single Sr atom on Se-deficient freestanding monolayer 1T-PtSe₂, one Se atom removed from the top surface (where it lands from above) was studied in r2SCAN+rVV10 (remark: this method missed its lab check), where its z coordinate relative to the sheet's mid-plane equals 2.08 Å.
single V atom on freestanding GaSe monolayer with one Se vacancy in the top Se layer (at the transition state for passing through) was studied in r2SCAN+rVV10, where its z coordinate relative to the sheet's mid-plane equals -2.04 Å, its net atomic charge of V from Bader analysis equals 1.07 e, its Hirshfeld spin population of V, N↑ − N↓ equals 1.62 Bohr magnetons, its N↑ − N↓ equals 1 Bohr magnetons, its shortest V-Se distance equals 2.32 Å and its shortest V-Ga distance equals 2.40 Å.